[r2SCAN] orthorhombic BaLu2O4 (space group Pnma): Fröhlich electron-phonon coupling parameter for holes = 4.49, hole-polaron binding energy E_b = 306 meV
[r2SCAN] 6H-perovskite Ba3ZnSb2O9: Fröhlich electron-phonon coupling parameter for holes = 4.71, hole-polaron binding energy E_b = 247 meV
[r²SCAN+rVV10 and r²SCAN] Cs2PoBr6 (space group Fm-3m): Fröhlich electron-phonon coupling parameter for holes = 5.39, hole-polaron binding energy E_b = 84 meV
[r2SCAN] orthorhombic SrY2O4 (space group Pnma): Fröhlich electron-phonon coupling parameter for holes = 5.09, hole-polaron binding energy E_b = 348 meV